Computed values

## PbBaSr₂Te₄ (#10)
HLE16 results
ε_∞ (isotropic average): 6.032
orientationally averaged refractive index in the long-wavelength limit: 2.456

## ordered Mg₀.₅Zn₀.₅Te (#31)
DFT (PBEsol) results
ε_∞ (isotropic average): 7.090
orientationally averaged refractive index in the long-wavelength limit: 2.663

## Be2ZnCdSe4 (Pm)
r2SCAN+D3(BJ)-ATM results
ε_∞ (isotropic average): 6.080
orientationally averaged refractive index in the long-wavelength limit: 2.466

## LaSe₂ (#71)
r2SCAN meta-GGA results
ε_∞ (isotropic average): 6.541
orientationally averaged refractive index in the long-wavelength limit: 2.558

## BiSbSSe₂ (#8)
GAM results
remark: doubtful
ε_∞ (isotropic average): 15.99
orientationally averaged refractive index in the long-wavelength limit: 3.999

## SrIn2Se4 (I422)
r2SCAN+D4 results
ε_∞ (isotropic average): 6.119
orientationally averaged refractive index in the long-wavelength limit: 2.474
optical birefringence (extraordinary minus ordinary): 0.355

## ordered BiSI₀.₂₅Cl₀.₇₅ (#156)
SOGGA results
ε_∞ (isotropic average): 7.530
orientationally averaged refractive index in the long-wavelength limit: 2.744

## ordered Cd₀.₅Mg₀.₅Se₀.₂₅Te₀.₇₅ (#160)
DFT (PBEsol) results
remark: doubtful
ε_∞ (isotropic average): 6.865
orientationally averaged refractive index in the long-wavelength limit: 2.620

## ordered Cd₀.₅Zn₀.₅S₀.₇₅Se₀.₂₅ (#156)
DFT (PBEsol) results
remark: doubtful
ε_∞ (isotropic average): 6.663
average lattice thermal conductivity at 300 K: 4.182 W m-1 K-1
κ_L perpendicular to c at 300 K: 4.607 W m-1 K-1
κ_L along the c axis at 300 K: 3.332 W m-1 K-1
average κ_L at 300 K (isotopically pure): 4.276 W m-1 K-1
orientationally averaged refractive index in the long-wavelength limit: 2.581

## ordered AgAl₀.₅Ga₀.₅STe (#1)
r2SCAN meta-GGA results
ε_∞ (isotropic average): 7.250
orientationally averaged refractive index in the long-wavelength limit: 2.693

## BeInAlTe2Se2 (C2)
r2SCAN meta-GGA results
remark: doubtful
ε_∞ (isotropic average): 7.007
orientationally averaged refractive index in the long-wavelength limit: 2.647

## SiO₂ (#5)
r2SCAN meta-GGA results
ε_∞ (isotropic average): 2.132
orientationally averaged refractive index in the long-wavelength limit: 1.460
expt.: SiO2 (amorphous, fused silica): refractive index 1.55 (at 200 nm); SiO2 (phase not stated): electronic permittivity 2.3 (square of refractive index)